First-principles data

Calculations on BaRaCaWO6 [F-43m] with PBEsol+D3(BJ) yield a polycrystalline shear modulus in the Voigt-Reuss-Hill approximation of 72.60 GPa, a Young's modulus E in the Hill approximation of 183.8 GPa, a C11 of 259.4 GPa, a C12 of 66.77 GPa and a C44 of 60.01 GPa.

Calculations on InGa5BN7 [No. 160] with HSE12s yield a calculated min. direct gap of 2.081 eV and a reciprocal of the direction-averaged inverse hole effective mass of 0.672 m0.